Calculated properties

SrPdF₆ (R3̄m, no. 166) by DFT-r2SCAN (remark: doubtful) => m_e* 1.52 m₀
Ag₂CdSiS₂Se₂ (C2, no. 5), under uniaxial strain of -1.6% in the [010] direction by r2SCAN+D3(BJ) => m_e* 0.17 m₀
TiPdPb (F4̄3m, no. 216) by DFT-r2SCAN => m_e* 0.91 m₀
C4H4TlI3N2 (P-1), +1.5% uniaxial strain along [010], other dimensions held by r2SCAN+D3(BJ) (remark: doubtful) => m_e* 2.15 m₀
ordered CoPTe₀.₆₂₅Se₀.₃₇₅ (P1, no. 1), -3% (001) biaxial strain by DFT-HSE06 => m_e* 1.08 m₀
CuMnO₂ (P1̄, no. 2), under uniaxial strain of +1% in the [100] direction by DFT-r2SCAN => m_e* 1.03 m₀
La₃LuSc₂O₉ (P3m1, no. 156) by SCAN => m_e* 1.76 m₀
MgBeZn₂O₄ (I4̄2m, no. 121) by DFT-PBEsol => m_e* 0.29 m₀